DFT results

| formula | symmetry | system | method | remark | result | measured |
|---|---|---|---|---|---|---|
| CdO | Fm-3m | - | mBEEF | - | average DOS within approximately ±0.4 eV of the Fermi level 0.134 states/eV per atom | - |
| tetragonal Au$_{4}$InSnSb$_{2}$ | #139 | - | MACE-MPA-0 (machine-learned potential) | - | bulk elastic modulus 64 GPa | - |
| orthorhombic Sc$_{2}$Pt$_{4}$AlSi | #38 | Ag-for-Pt substitution (next to 2 Al, 4 Pt, 4 Sc and 1 Si), site fraction 1/24 | DFT (PBEsol) | - | average DOS within approximately ±0.4 eV of the Fermi level 0.324 states/eV per atom | - |
| rhombohedral Al$_{2}$NP (11$\bar{2}$0) surface | #160 | 6.9 Å thick | hybrid DFT (HSE06) | - | conduction band minimum below the vacuum level 3.51 eV | - |
| tetragonal Ti$_{2}$IrRhCo$_{2}$Al$_{2}$ | #115 | Cu-for-Co substitution (site 1 of 2), site fraction 1/8 | DFT (PBEsol) | - | average DOS within approximately ±0.4 eV of the Fermi level 0.543 states/eV per atom; spin polarization around the Fermi energy 24.53 %; M$_{tot}$ per cell 5.854 Bohr magnetons; maximum spin magnetic moment on a single atom 0.934 Bohr magnetons | - |
| antiperovskite Cr$_{3}$NAs (100) surface | - | 7.9 Å thick | PBEsol+DMFT | - | maximum dynamically screened moment of a d shell in the paramagnetic state 3.746 Bohr magnetons; largest unscreened (instantaneous) d-shell local moment 3.939 Bohr magnetons | - |
| monoclinic HfZrTiSe$_{6}$ | #8 | - | optPBE-vdW | doubtful: the gap is so narrow that the bands may be crossed or inverted | theoretical band gap 0.02 eV | - |
| orthorhombic La$_{2}$NiGaSi$_{2}$ | #44 | - | DFT (PBEsol) | - | average DOS within approximately ±0.2 eV of the Fermi level 0.699 states/eV per atom | - |
| orthorhombic CdHgZn$_{2}$Se$_{4}$ | #25 | neutral vacant Zn site, 32 atoms per supercell | DFT (PBEsol) | - | theoretical widest DOS gap near the Fermi level E$_{F}$ 0.468 eV; theoretical E$_{gap}$ (HOMO-LUMO) 0.000 eV | - |
| trigonal Mg$_{3}$Zn$_{8}$Sn | #156 | - | DFT (LDA) | - | average DOS within approximately ±0.4 eV of the Fermi level 0.282 states/eV per atom | - |
| Mg2PdBi | P4/mmm | (110) surface, 4.6 Å film | hybrid DFT (HSE06) | - | work function Φ 3.82 eV | - |
| monoclinic Ag$_{2}$Sn$_{3}$Se$_{8}$ | #12 | - | r²SCAN+rVV10 | - | volume 25.6 Å³/atom | - |
| tetragonal ScAg$_{4}$ | #87 | - | HSE03 | - | theoretical band gap 0.00 eV | - |
| Hf$_{3}$Ti$_{2}$S$_{10}$ | - | P-for-S substitution (site 3 of 5) in a sheet, site fraction 1/20 | DFT (r2SCAN) | doubtful | work function Φ 6.50 eV | - |
| Ca3Pd2As4 | C2/m | (110) surface, 8.1 Å film | r²SCAN+SOC | - | average DOS within approximately ±0.2 eV of the Fermi level 0.359 states/eV per atom | - |
| triclinic Cd$_{2}$HgZnS$_{4}$ | #1 | neutral vacant Zn site, relative to the pure elements, supercell of 32 atoms | N12 | doubtful: it includes the strain energy of another functional's geometry | defect formation energy 4.13 eV | - |
| YSAG (Y$_{3}$Sc$_{2}$Al$_{3}$O$_{12}$) | - | neutral Y on the Sc site, relative to the pure elements, supercell of 80 atoms | PET-OMat-S (machine-learned potential) | - | defect formation energy 0.48 eV | - |
| monoclinic BiNbO$_{4}$ (010) surface | #15 | 5.6 Å thick | MS1 | - | ionization potential 7.73 eV | - |
| CsCl-type RhIn | - | Ag-for-In substitution, site fraction 1/16 | WC | - | average DOS within approximately ±0.4 eV of the Fermi level 0.434 states/eV per atom | - |
| monoclinic Fe$_{3}$Ir$_{8}$ | #12 | - | hybrid DFT (HSE06) | - | average DOS within approximately ±0.4 eV of the Fermi level 0.482 states/eV per atom; spin polarization around the Fermi energy 5.19 %; maximum spin magnetic moment on a single atom 3.513 Bohr magnetons | - |
| NiV2Se6 | C2/m | Ti substituting for V, 1 in 6 | DFT (LDA) | doubtful: it includes the strain energy of another functional's geometry | substitution energy E$_{sub}$ -0.93 eV | - |
| foordite SnNb$_{2}$O$_{6}$ | - | vanadium-for-Nb substitution, site fraction 1/8 | r²SCAN+SOC | doubtful: it includes the strain energy of another functional's geometry | substitution energy E$_{sub}$ 1.74 eV | - |
| tetragonal TaAl | #141 | - | PET-OMAD-S (machine-learned potential) | - | E$_{f}$ -0.20 eV atom⁻¹ | TaAl (phase not stated): formation enthalpy = -19.2 kcal/mol (298 K) |
| 2H-ScCuO$_{2}$ | - | Ca-for-Sc substitution, site fraction 1/8 | DFT (r2SCAN) | - | substitution energy E$_{sub}$ 3.03 eV | - |
| RbBeCl3 | C2/m | neutral H interstitial, 30-atom cell, from the pure elements | DFT (r2SCAN) | - | defect formation energy 2.46 eV | - |
| V6Mo5In | Immm | - | DFT (r2SCAN) | - | calculated density 8.473 g/cm³; average nearest-neighbor distance 2.630 Å; cell parameter a 4.349 Å; lattice parameter b 6.199 Å; cell length c 13.09 Å; average distance from Mo to its 8 nearest neighbors 2.658 Å | - |
| ilmenite CdSnO3 | R-3 | Re substituting for Cd, 1 in 8 | DFT (r2SCAN) | - | M$_{tot}$ per cell 2.94 Bohr magnetons | - |
| tetragonal Si$_{7}$C | #121 | neutral vacant Si site (site 2 of 3), 32-atom simulation cell, Si-rich chemical potentials | DFT (r2SCAN) | doubtful | defect formation energy 3.53 eV | - |
| hexagonal Mg$_{2}$RuGa | #194 | - | optB88-vdW | doubtful: it includes the strain energy of another functional's geometry | E$_{f}$ -0.19 eV atom⁻¹ | - |
| monoclinic Sn$_{3}$Ge$_{2}$SiC$_{2}$ | #6 | - | PET-OMat-S (machine-learned potential) | - | highest Gamma-point phonon wavenumber of the calculated cell 1029 cm⁻¹ | - |
| tetragonal Cs$_{4}$CrTe$_{4}$ (110) surface | #121 | 5.3 Å thick | hybrid DFT (HSE06) | doubtful: the step to a band edge, which was taken from another method's bands, may not hold here | ionization potential 3.83 eV | - |
| tetragonal In$_{3}$S$_{4}$ | #141 | Cd-for-In substitution (6-fold site), site fraction 1/12 | r²SCAN+D3(BJ)-ATM | - | substitution energy E$_{sub}$ -0.74 eV | - |